Computed values

We ran PBE+D3(BJ) on zinc-blende GaAs (uniaxial [110] strain of +1.6%) and found that its lowest zone-centre optic mode frequency (negative when imaginary) is 263.4 cm^-1. We ran PET-MAD-S 1.6 (machine-learned potential) on In4PAs2Sb [R3m] and found that its lowest zone-centre optic mode frequency (negative when imaginary) is 33.50 cm^-1. We ran LDA+U on monoclinic H4MgZnO4 [#12] and found that its lowest zone-centre optic mode frequency (negative when imaginary) is 54.07 cm^-1. When tetragonal LaAsO4 [#141] is calculated with LDA, the lowest zone-centre optic mode frequency (negative when imaginary) is 74.08 cm^-1, the average electronic part of the relative permittivity is 3.689, the zero-frequency electronic refractive index (directional average) is 1.921 and the extraordinary minus ordinary refractive index is 0.103.